Calculated properties

| formula | symmetry | case | measured | theory | remark | result |
|---|---|---|---|---|---|---|
| Al5InSb6 | P31m | (0001) plane strained biaxially by -2% | - | GLLB-SC | - | calculated smallest direct gap 1.896 eV |
| 4H-barium ruthenate | P63/mmc | under biaxial strain of +3% in the (0001) plane, other dimensions fixed | - | CHGNet 0.3.0 (machine-learned potential) | - | total energy per atom referenced to zero strain 15.49 meV atom⁻¹; mean biaxial stress (tension positive) 5.462 GPa |
| CuGa2Mn | P4/mmm | - | - | PBEsol | - | formation energy -0.10 eV atom⁻¹ |
| face-centered cubic copper | - | - | bulk modulus = 140 GPa (cold-drawn) | EAM (force field) | - | B_0 138 GPa |
| LaOBiS2 | P4/nmm | +1.5% uniaxial strain along [110] | - | r2SCAN+rVV10 | - | electron effective mass 0.24 m0 |
| Zr2TiMoS8 | P2/m | on the lattice of Zr2TiMoSe8 | - | LDA | - | total magnetic moment per atom 0.00 μB/atom |
| CGeSi3 | C2/m | - | - | PBE | - | volume 16.3 Å³ per atom |
| Ga5TiV | Pmc21 | (010) plane strained biaxially by +2% | - | PBE | - | calculated E_g 0.00 eV |
| HfO6Sr2Ti | Amm2 | (100) plane strained biaxially by +1.5% | - | PBE | - | volume 13.8 Å³ per atom |
| Ge2SbGaTe5 | P3m1 | -1.5% biaxial strain in the (0001) plane | - | LDA | - | electronic DOS in a window of about ±0.2 eV centered on the Fermi energy 0.307 states/eV per atom; total energy per atom referenced to zero strain 2.986 meV atom⁻¹; mean biaxial stress (tension positive) -1.197 GPa |
| Cu3O4Ti | P2/m | at 1.5 gigapascals | - | PBEsol | - | electronic DOS in a window of about ±0.2 eV centered on the Fermi energy 0.208 states/eV per atom; spin polarisation of the electronic states near the Fermi level -38.48 %; maximum site-projected spin moment 0.501 μ_B |
| Pt8Ge3Si | Pmm2 | - | - | PBEsol | - | volume 15.2 Å³ per atom |
| Ag5CuBi2 | Pm | - | - | PBE+D3(BJ) | - | formation energy 0.10 eV atom⁻¹ |
| Pb2S2SeSn | Cm | - | - | PET-OMat-S (machine-learned potential) | doubtful | volume 27.4 Å³ per atom |
| C3GeSi4 | Cm | - | - | optB88-vdW | - | electronic DOS in a window of about ±0.2 eV centered on the Fermi energy 0.216 states/eV per atom |
| WReS4 | - | sheet | - | PBEsol | - | electronic DOS in a window of about ±0.2 eV centered on the Fermi energy 0.474 states/eV per atom |
| NaLiClBr | R3m | - | - | HSE06@PBE | - | calculated smallest direct gap 5.588 eV |
| As2Ga3P | Cc | - | - | PBEsol | - | energy relative to the ordered Imm2 structure -0.619 meV atom⁻¹ |
| Al4As2NP | Cm | (001) plane strained biaxially by -3% | - | GFN1-xTB (tight binding) | - | volume 18.5 Å³ per atom |
| Ba3O9Ti2Zr | Amm2 | - | - | PBEsol | - | electron effective mass 0.65 m0 |
| zinc-blende ZnSe | F-43m | (001) plane strained biaxially by -1% | unstrained ZnSe (F-43m): band gap = 2.7 eV (bulk) | PBEsol0 | - | calculated smallest direct gap 2.527 eV |
| AsGaSe2Te | R3m | - | - | LDA | - | electronic DOS in a window of about ±0.2 eV centered on the Fermi energy 0.165 states/eV per atom |
| zinc oxide | P63/mmc | - | ZnO (zincite, P63mc): formation enthalpy = -348.28 kJ/mol, or -1.8048 eV/atom (298 K) | LDA | - | formation energy -1.43 eV atom⁻¹ |
| ordered W0.5Mo0.5B2 | P-3m1 | P-3m1 atomic arrangement with 14% mixed pairs | - | MACE-MPA-0 (machine-learned potential) | - | volume 9.3 Å³ per atom |